atomic phosphorus (one atom) on free-standing pristine ML 1H-WSe$_2$ by rev-vdW-DF2 on r²SCAN+rVV10 geometries (remark: r2SCAN+rVV10 missed the one such barrier measured; bonds of the sheet break open; a trap on the path costs more to leave; the atom probably desorbs more easily than it passes; partly strain, at r2SCAN+rVV10's lattice constant) → barrier to pass through the sheet from where it lands 1.93 eV
TiN(111) slab capped by a complete layer of NH in place of the next N plane, Mg atom (in C5H5Mg; bonded to 5 C, and to 3 N of the surface) of the adsorbed product of the step N-H* + MgCp2 → N-Mg(C5H5)* + CpH, adsorption density 1.08 nm⁻² by r²SCAN ΔSCF on r²SCAN+rVV10 geometries (remark: its lab check passed, but had no case like this; an idealized termination; its calibration, in a metal, may not carry over; the product may have lower forms) → core-level Mg 2p3/2 binding energy (from the Fermi level, calibrated to one measured line) 50.50 eV
In$_2$O$_3$ with an amorphous structure, In atom (bonded to 5 O and 1 H; to 6 O without the defect; 1.96 Å from the defect) at an O vacancy with one H 3.3 Å away (charge -1; as H on metal; the missing O was bonded to 3 In; the metals nearest to the vacant site are In at 1.4 Å, In at 1.9 Å, In at 2.3 Å, In at 3.1 Å and In at 3.8 Å) by r2SCAN meta-GGA (remark: not checked against measurements; a learned potential made the glass; metals trap two of the electrons, and in HSE06 such forms are almost never as stable as charge +1; without the cell's charged background, about 0.2 eV higher per unit of positive charge; with the core hole its sign may differ) → initial-state In 1s binding-energy shift (relative to its element's mean in the defect-free film) 0.29 eV, initial-state In 1s binding-energy shift (relative to the same atom without the defect) 0.27 eV
SiH$_3$ on CH$_2$CHCH$_2$-covered, Si-terminated NiSi$_2$(111) (CH$_2$CHCH$_2$ coverage 5.2 nm⁻²), in-plane cell area 1.15 nm² by optB88-vdW//rev-vdW-DF2 (remark: the same calculation in rev-vdW-DF2 missed its lab check on clean surfaces; the surface itself rearranges; the layer has a lower arrangement that the search missed; the search may have missed a lower arrangement of the layer) → formation energy (against SiH4(g) and H2(g)) -0.11 eV, change in adsorption energy from the clean surface (positive if weaker) 0.56 eV
GaAs (F-43m) with B on 3.12% of the Ga sites (6.9×10²⁰ cm⁻³), periodic array of neutral dopants, at the undoped r2SCAN lattice, no spin-orbit coupling by TASK on r²SCAN geometries (remark: not checked against measurements) → band velocity relative to the undoped band's (corrected for the array's band folding, conduction band, at the level that one electron per dopant would reach) 0.99, spectral weight kept by the unfolded band (conduction band, at the level that one electron per dopant would reach) 82 %, share of the band on B (conduction band, at the level that one electron per dopant would reach) 4.3 %, share of the band on the replaced atom before doping (conduction band, at the level that one electron per dopant would reach) 1.9 %
In-Ga-Zn oxide (amorphous, 1:3:6 metal atomic ratio), Zn atom (with a share of the trapped electrons; neighbours O at 1.92, 1.92 and 2.33 Å; nearest metal Zn at 2.45 Å; 4.58 Å from the defect) at interstitial H (charge -1; as a hydroxyl; nearest metals Zn at 2.4 Å, Ga at 2.4 Å, Zn at 2.5 Å, Zn at 2.6 Å and Ga at 2.6 Å) by LAK ΔSCF on r²SCAN geometries (remark: not checked against measurements; a learned potential made the glass; metals trap two of the electrons, and in HSE06 such forms are almost never as stable as charge +1; includes a lasting rearrangement of the glass; without the cell's charged background, about 0.2 eV higher per unit of positive charge) → core-level Zn 2p binding-energy shift (relative to its element's mean in the defect-free film) -0.10 eV
fluorinated wurtzite ZnO(10-10), with 11.9 F per nm², Cl atom (in Cl3Zr; bonded to Zr) of reacted ZrCl4 (split into Cl3F2Zr (with F2 from the slab, on O and Zn) and Cl (on Zn)), coverage 0.75 per nm² by r²SCAN ΔSCF on r²SCAN+rVV10 geometries (remark: not checked against measurements; the surface is metastable, as it has a lower form; other products may be lower) → core-level Cl 2p3/2 binding-energy shift (relative to Cl bonded to Zr in gaseous ZrCl4) -0.85 eV, initial-state part of the Cl 2p3/2 shift (relative to Cl bonded to Zr in gaseous ZrCl4) 0.18 eV, final-state (screening) part of the Cl 2p3/2 shift (relative to Cl bonded to Zr in gaseous ZrCl4) -1.03 eV
praseodymium-doped ZrO$_2$, antipolar orthorhombic phase (Pbca), 18.8% of cation sites doped, 4.69% of oxygen sites vacant as compensation, 0 GPa, Zr$_{26}$Pr$_6$O$_{61}$ quasirandom supercell, single configuration by GGA-PBEsol (remark: not checked against measurements) → shortest edge of the pseudocubic cell 5.154 Å, middle edge of the pseudocubic cell 5.173 Å, longest edge of the pseudocubic cell 5.264 Å